First-principles data

compound & symmetry & functional & density of states within about 0.2 eV of the Fermi energy [states/eV per atom] \\
\hline
Ga5N4Sb & R3m & LDA & 0.113 \\